dried amorphous SiO$_{2}$ surface with strained, exposed Si and a free OH density of 1.4 nm⁻², C atom (in C4H12NSi; bonded to 2 H, N and C; one of 2 alike) of reacted SiH2(NEt2)2 (split into C4H12NSi (on O) and C4H10N (on Si)), coverage 0.69 per nm² / PBEsol ΔSCF on r²SCAN+rVV10 geometries (remark: its lab check passed, but had no case like this; one small patch, and a learned potential made the glass; the surface is metastable, as it has a lower form; other products may be lower) / C 1s core ionization energy (relative to the vacuum level of the surface with no adsorbate, calibrated using one experimental peak) 291.38 eV
hydroxylated α-Al$_{2}$O$_{3}$(0001) (15.3 nm⁻² bridging OH) with 15.3 nm⁻² of the OH exchanged for F, reaction OH(surface) + HF(g) → F(surface) + H2O(g), 1.37 nm² cell / HSE06//r²SCAN+rVV10 (remark: not checked against measurements) / average ΔE of reaction over the coverage range from zero to the present coverage -0.49 eV / interval-averaged reaction energy (coverage from 10.2/nm² to the current coverage) -0.33 eV
the aqueous cleavage of the Si-O bond of SiF3-OSi(NH2)3 (a cluster model of silicon oxynitride) by OH⁻, 3 further explicit waters, etchant at 1 mol/L, associative path / LC-ωPBE-D3(BJ)/SMD//B3LYP-D4 (remark: this method missed its lab check; the change with temperature is unreliable) / log10 of the reaction rate per bond in 1/s from the Eyring equation at 80 °C with 1 M etchant 4.6
aqueous [VO2(C2O4)(H2O)]⁻, distorted trigonal bipyramidal, singlet, ligand bound by 2 carboxyl O; ligand, in any protonation state: oxalate / B3LYP-D4/C-PCM with no outer waters / harmonic wavenumber of the highest-frequency mode 3801 cm⁻¹
gaseous ReF3⁻, quartet, anion of: rhenium trifluoride / ωB97X-D3(BJ) / harmonic normal-mode frequency no. 1 of 6 counted from the lowest 94 cm⁻¹ / harmonic normal-mode frequency no. 2 of 6 counted from the lowest 175 cm⁻¹ / harmonic normal-mode frequency no. 3 of 6 counted from the lowest 252 cm⁻¹ / harmonic normal-mode frequency no. 4 of 6 counted from the lowest 544 cm⁻¹ / harmonic normal-mode frequency no. 5 of 6 counted from the lowest 574 cm⁻¹ / harmonic normal-mode frequency no. 6 of 6 counted from the lowest 601 cm⁻¹
fcc Ir(111) junction with an Cl areal density of 12.1 × 10¹⁸ m⁻² between the two Ir leads, listed from the bottom up, close-packed rows parallel, the two leads twinned / r2SCAN meta-GGA (remark: an idealized interface) / average net charge of the interlayer's chlorine atoms from Bader partitioning -0.38 e / smallest distance between an chlorine atom and any iridium atom 2.32 Å
bare copper(111), reaction H2 → H* + H*, 0.88 nm² cell, gas at 10 Pa / transition-state theory on optB88-vdW//r²SCAN+rVV10 (remark: r2SCAN+rVV10 missed its lab check on barriers) / Arrhenius activation energy E$_{a}$ with the adsorbed state as initial state, T = 250 °C 0.58 eV / base-10 logarithm of the unimolecular rate constant from the adsorbed state in s⁻¹ at 250 °C 4.0 / log10 of the rate constant of the reverse reaction in s⁻¹ at 250 °C 5.5 / decadic logarithm of the reaction probability per incident molecule at 250 °C -7.7
gas-phase reaction Al(N(CH3)2)3 → Al(CH3NCH2)(N(CH3)2)2 + H / r²SCAN+rVV10//PBE0-D3(BJ) (remark: not checked against measurements) / reaction enthalpy Δ$_{r}$H at T = 298 K 358.3 kJ/mol